Calculated properties

[TASK] H_i near the a-Al₂O₃/a-SiO₂ interface, 1.5 Å into the amorphous Al2O3 from interface 1, bonded to 1 O at charge +1, bonded to 2 Al at charge -1 (remark: one site in one model; the H stays a proton, with its electrons on the stack's own atoms; its depth differs with its charge; the same calculation in HSE06 missed its lab check): effective correlation energy U_eff at charge state 0 = -3.81 eV
[r²SCAN molecular dynamics] (100) face of Si₀.₅Ge₀.₅ with a dimer reconstruction of 2×1 periodicity and one chemisorbed chlorine per dimer atom, one impact of a neutral 15 eV Ar atom, incident along the normal, on a line that passes 0.53 Å from Cl 2.0 Å above the top and 1.22 Å from Ge at the top, slab at 0 K (remark: one trajectory, not a mean): total kinetic energy of the atoms remaining at the end of the 336 fs trajectory = 3.87 eV, ΔPE at the last time step (336 fs) = 6.40 eV, energy transferred to the surrounding solid, modelled by damping, over the full 336 fs trajectory = 1.41 eV
[rev-vdW-DF2] reaction Al(MeCp)Cl2* → AlCl2* + (MeCp)* on Al-terminated D023-ZrAl3(110) (remark: this method puts whole depositions too far uphill): reaction energy at infinite separation of the adsorbed species = 0.18 eV
[B3LYP-D4/C-PCM] third transition state in the aqueous cleavage of the Si-Si bond of Si(SiH3)(OH)2-SiH3 (a cluster model of silicon) by F⁻, 2 further explicit waters, etchant at 1 mol/L, associative path; at this point: H transfer: Si–Si distance to the leaving group = 4.078 Å, abs(ν_imag) = 785 cm^-1
[HSE06 ΔSCF] 4H-SiC(11̄00)/SiO₂ interface structure, C atom (bonded to 1 O at 1.52 Å and 3 Si at 1.89 to 1.93 Å; 2.1 Å from the defect's centre; 0.3 Å into the 4H-SiC from the interface) at interstitial H (charge +1; 1.3 Å into the amorphous SiO2 from the interface) in a stack (remark: atoms' shifts narrowly missed their lab check; one small model of the interface): C 1s chemical shift relative to the same atom in the absence of the defect = 1.23 eV
[HISS] HfO₂/SiO₂ stack on Si(110), Si dangling bond (backed by three Si, a centre of the Pb family) with added H near the interface, 0.6 Å into the Si from interface 4, the lower (110) face of Si against SiO2 (remark: one site in one model; a lower structure may be missing; the same calculation in HSE06 missed its lab check): passivation energy E_pass vs. molecular H₂ (EF = Ev + Eg/2 of Si, exothermic if negative) = -1.22 eV
[harmonic transition-state theory on optB88-vdW//rev-vdW-DF2] breakdown of adsorbed Al(N(CH₃)₂)2Cl into surface-bound Al(N(CH₃)₂)Cl and N(CH₃)₂ fragments on the aluminum-terminated (101̄1) face of Ni₂Al₃ (remark: the same calculation in rev-vdW-DF2 missed its lab check on barriers): decadic logarithm of the forward rate coefficient in s⁻¹ at 200 °C = 3.6, decadic logarithm of the forward rate coefficient in s⁻¹ at 300 °C = 5.3, decadic logarithm of the forward rate coefficient in s⁻¹ at 400 °C = 6.5, log10 of the site-normalized backward rate constant in s⁻¹ at unit coverages, 300 °C = 6.8, log10 of the probability of reaction per surface impingement from the gas at 300 °C = 0.0
[r²SCAN+rVV10//rev-vdW-DF2] adsorbed cyclo-C(O)CCH₂CHCCCH₂CH₂ on the (100) surface of iridium (remark: the same calculation in rev-vdW-DF2 missed its lab check): formation energy w.r.t. H₂O(g) + CH₄(g) + H₂(g) = 7.24 eV
[HSE06] h-BN (space group P63/mmc), Al on B's site next to N on B's site, at the measured lattice, charge +1, spin 1/2, about C1 symmetry, nucleus: B with 3 N at 1.43 to 1.48 Å, 2.47 Å from the atom with the most spin (remark: in a test radical the isotropic part was over 25% off the all-electron value): smallest-magnitude principal value of the ¹¹B hyperfine tensor = -1.85 MHz, ¹¹B principal hyperfine component A2 (intermediate in magnitude) = -4.10 MHz, ¹¹B principal hyperfine component Azz (largest in magnitude) = -4.59 MHz, core-polarization contribution to the ¹¹B isotropic hyperfine coupling constant = -0.12 MHz
[r2SCAN] an O vacancy with added N near the interface of monoclinic HfO2(001) on amorphous SiO2, 0.8 Å into the monoclinic HfO2 from interface 2 (remark: one site in one model; not checked against measurements): Eb(N) at constant q = +1 (vs. free N atom, Eb > 0 means bound) = 4.17 eV, Eb(N) at constant q = 0 (vs. free N atom, Eb > 0 means bound) = 5.87 eV, Eb(N) at constant q = -1 (vs. free N atom, Eb > 0 means bound) = 8.70 eV, binding energy (positive if bound) relative to a free N atom (Fermi level at the CBM of monoclinic HfO2) = 8.70 eV
[dielectric-dependent r²SCAN hybrid on r²SCAN geometries] cubic gallium arsenide (GaAs) (space group F4̄3m), Ge_Ga at the As core of the 30° Shockley partial dislocation, Burgers vector 1/6⟨112⟩, line along ⟨110⟩, glide plane (111), core structure: glide set, with its core atoms paired along the line, one defect per 16.0 Å of line (remark: the same calculation in r2SCAN missed its lab check in Si; only the best place tried, as it's hardly bound or is repelled; includes the potential of a charged line, which depends on the cell): dislocation binding energy of the defect with charge +1, positive if attractive = 0.01 eV
[ωB97M-V//ωB97X-D3(BJ)] gaseous CoOCl2: energy of the sextet relative to the quartet = 21.6 kJ/mol
[r2SCAN] amorphous Ga-Zn oxide (Ga:Zn = 2:1), Zn atom (bonded to 4 O; 3.36 Å from the defect) at an O vacancy (charge 0; the missing O was bonded to 3 Ga; nearest metals Ga at 1.4 Å, Ga at 2.2 Å, Ga at 2.8 Å, Zn at 3.3 Å and Ga at 3.3 Å) (remark: such values missed their lab check; a learned potential made the glass): C_Q(⁶⁷Zn) = 20.5 MHz, quadrupolar asymmetry parameter ηQ = 0.57
[r2SCAN] near-interface Si dangling bond with three O back-bonds at SiO₂/Si-strained Si₀.₅Ge₀.₅(001), 3.6 Å into the amorphous SiO2 from interface 2, total charge 0, reaction: Si-Cl + H2O → Si-OH + HCl (remark: one path at one site in one model; the reactants have a lower arrangement; not checked against measurements): relative energy of the initial configuration (zero: neutral passivated defect alone + gaseous H₂O) = -0.14 eV
[ωB97M-V/SMD//B3LYP-D4] intermediate in the aqueous cleavage of the Si-Si bond of SiH(SiH3)F-SiH3 (a cluster model of silicon) by acid hydrolysis with H3O⁺, 3 further explicit waters, etchant at 1 mol/L, associative path; at this point: adduct: Wiberg bond order (WBO) of the silicon–silicon bond to the leaving group = 0.98, q_IAO(central Si) = 0.69 e, partial charge on the leaving silicon from intrinsic atomic orbital analysis = 0.38 e, Wiberg bond order of the new Si–O bond = 0.20
[rev-vdW-DF2] CH₃I* → CH₃* + I* on the Si/Ti-terminated C54-TiSi₂(131) surface (lattice parameters a < b < c) (remark: not checked against measurements): reaction energy at infinite separation of the adsorbed species = -1.51 eV
[r²SCAN on HSE06 geometries] monoclinic zirconium dioxide (space group P2₁/c), tantalum–hydrogen defect pair (Ta_Zr–Hᵢ), charge -1, spin 1/2, about C1 symmetry, nucleus: O with 3 Zr at 2.09 to 2.25 Å, 1 H at 2.17 Å and 1 Ta at 2.17 Å, 2.17 Å from the atom with the most spin: ¹⁷O NQCC = -1.43 MHz, spin-up minus spin-down electron count in the atom's Voronoi cell = 0.030 electrons
[DD-PBE0] missing oxygen atom in amorphous In-Sn-Zn oxide with In, Sn and Zn in the atomic ratio 4:1:1, mean over sites, Fermi level at the conduction band minimum, against ½O2 (remark: a learned potential made the glass; not checked against measurements): E_f (q = +2) = 2.43 eV
[rev-vdW-DF2] H–Ge(111) (one H on each surface Ge), ordered monolayer of the alkene C10H20 (Ge-H* + R-CH=CH2 → Ge-CH2CH2R*, R = octyl) (remark: not checked against measurements; a small difference, which magnifies errors): incremental reaction energy per added molecule (3.61 → 4.81 nm⁻², negative if exothermic) = -2.0 eV
[r2SCAN] an N dangling bond (backed by three Ga) with added F near the interface of Al2O3 on GaN(0001), 1.3 Å into the GaN from interface 2, the N face, (000-1), of GaN against Al2O3 (remark: one site in one model; a lower structure may be missing; the passivant doesn't stay bonded at the defect; the defect moves or rebonds away from this site; the same calculation in HSE06 missed its lab check): 0/-1 trap level above the GaN valence band edge = 0.53 eV
[ωB97M-V/C-PCM//B3LYP-D4] hydrolytic scission of the Si–O linkage of Si(NH₂)₂(OH)-OSiH₃, a molecular model of silicon oxynitride, facilitated by NH₃ in aqueous medium, 3 further explicit waters, etchant at 1 mol/L, an alternative to the lowest path found, associative path (remark: this method missed its lab check): activation free energy at 25 °C (largest rise from the reactants or any earlier minimum) = 74.0 kJ/mol
[r²SCAN+rVV10] metal-ferroelectric-metal stack of (001)-oriented P4mm PbTiO₃ and Au(001) electrodes at zero bias, 16 cation planes thick, ending in TiO2 below and PbO above, fcc Au strained to fit the film, abrupt single-domain model, polarized toward the top interface, reached by spontaneous reversal from the opposite polarity, planes counted from the interface that the polarization points away from (remark: not checked against measurements; the electrode is strained by up to 5.7%): out-of-plane polar cation–anion displacement δz in cation plane 13 = 0.28 Å, out-of-plane polar cation–anion displacement δz in cation plane 14 = 0.37 Å, out-of-plane polar cation–anion displacement δz in cation plane 15 = 0.28 Å, out-of-plane polar cation–anion displacement δz in cation plane 16 = 0.40 Å
[HSE06 on r²SCAN geometries] amorphous In-Ga-O with In:Ga = 2:1, O atom (bonded to 3 In and 1 Ga; 2.75 Å from the defect) at an O vacancy (charge +2; the missing O was bonded to 4 In; nearest metals In at 2.3 Å, In at 2.4 Å, In at 2.5 Å, In at 2.8 Å and In at 3.0 Å) (remark: such values missed their lab check; a learned potential made the glass): ¹⁷O quadrupolar coupling constant C_Q = -2.71 MHz
[r2SCAN] N-vacancy defect near the interface between Al₂O₃ and Al₀.₂₅Ga₀.₇₅N(0001), 4.0 Å into the Al0.25Ga0.75N from interface 1, the Ga face, (0001), of Al0.25Ga0.75N against Al2O3, total charge +1, reaction: the N vacancy + H2 → 2 H on its cations (remark: one path at one site in one model; the H2 is bound to the site; the start was held apart, and is no minimum; a doubtful saddle; no saddle lies above both ends; not checked against measurements): ETS − EIS = 0.00 eV